Computed values

ScPd3 (Pm-3m) (with the lattice vectors of LaPd3) was studied in GGA-PBE, where its calculated E_gap equals 0.00 eV.